Calculated properties

LDA predicts that monoclinic (P21/c) HfO2 with Ti on 6.25% of the cation sites (clamped to the polar phase's (001) plane at -1% biaxial strain, in its own lowest orientation, one quasi-random Hf30Ti2O64 cell) (remark: not checked against measurements) has a calculated band gap (counting any defect levels) of 3.10 eV.

HSE06 on r2SCAN+rVV10 geometries predicts that rock-salt AlN co-doped with 33.3 at.% Zn and 16.7 at.% V (cation basis) (σ = 0, single SQS configuration, Al24Zn16V8N48) (remark: this method missed its lab check) has a calculated band gap (counting any defect levels) of 1.33 eV.

PBEsol gives Hf0.5Zr0.5O2 in the tetragonal P42/nmc structure with Sr replacing 6.25% of the cations, charge-balanced by vacancies on 3.12% of the O sites (in-plane cell vectors of the polar phase's (001) plane scaled by 0% biaxial strain, own orientation of lowest energy, one special quasi-random Hf15Zr15Sr2O62 cell) (remark: not checked against measurements; the tetragonal cell is distorted, and is tetragonal only on average) a calculated band gap (counting any defect levels) of 3.93 eV.

LDA predicts that Mg-doped zincblende GaN (6.25% cation substitution) with charge-compensating vacancies on 2.08% of the N sites (σ = 0, single SQS configuration, Ga45Mg3N47) (remark: the same calculation in HSE06 missed its lab check) has a calculated band gap (counting any defect levels) of 0.73 eV.

PBEsol predicts that BaTiO3 perovskite ((001) epilayer, biaxial strain -1%, SG Cm) (remark: not checked against measurements; functionals give different space groups) has a calculated band gap of 2.03 eV.

HSE06 on r2SCAN+rVV10 geometries predicts that a perovskite CaTiO3 supercell of 8 formula units with 2 Ca replaced by Y and another 1 Ca removed (lowest-energy configuration found, zero stress, space group Pm) (remark: not checked against measurements) has a calculated band gap of 4.14 eV.

HSE06 on r2SCAN+rVV10 geometries predicts that La–Si co-doped polar o-phase ZrO2 (Pca2_1) with La on 12.5% and Si on 6.25% of cation sites, compensated by vacancies on 3.12% of O sites (σ = 0, single SQS configuration, Zr26La4Si2O62) (remark: not checked against measurements; the polar phase is strongly distorted) has a calculated band gap (counting any defect levels) of 5.24 eV.

HSE06 on r2SCAN+rVV10 geometries predicts that lanthanum-doped wurtzite GaN (8.33% of cation sites) ((0001) film, biaxial strain ε = -2%, one quasi-random cation arrangement in a Ga44La4N48 cell) (remark: this method missed its lab check) has a calculated band gap (counting any defect levels) of 2.87 eV.